Simulation summary

Calculations on trigonal ordered Si₀.₅Ge₀.₂₅Sn₀.₂₅ in P3m1 (-3% (101̄0) biaxial strain) with HISS+SOC yield a DOS within ~0.2 eV of EF of 0.061 states/eV per atom. With r²SCAN, we obtain for tetragonal SnHf₂ in I4/mmm a DOS within ~0.2 eV of EF of 0.452 states/eV per atom, an average vF of 3.554 10⁵ m/s, an isotropic shear modulus μ (Hill approximation) of 52.37 GPa, a VRH-averaged elastic modulus E of 137.3 GPa, an elastic modulus C11 of 156.5 GPa and an elastic modulus C12 of 129.5 GPa. With HSE, we obtain for tetragonal EuB₂ in I4/mmm (remark: not the ground state) a DOS within ~0.2 eV of EF of 0.308 states/eV per atom, a spin polarization P close to the Fermi level of -10.11 %, an elastic modulus C11 of 118.2 GPa, an elastic modulus C12 of 41.41 GPa, an elastic modulus C13 of 0.45 GPa and an elastic modulus C33 of 230.8 GPa. With DFT-LDA, we obtain for orthorhombic ZnRh₂Ir in Cmmm a DOS within ~0.2 eV of EF of 0.870 states/eV per atom and an average vF of 4.399 10⁵ m/s.